## Gd2SiMoO8 (I-4), +1.5% biaxial strain in the (001) plane
PBEsol results
largest local spin magnetic moment μ$_{spin}$: 6.787 Bohr magnetons
E$_{strained}$ − E$_{unstrained}$: 4.649 meV/atom
average in-plane normal stress (+ tensile, − compressive): 4.325 GPa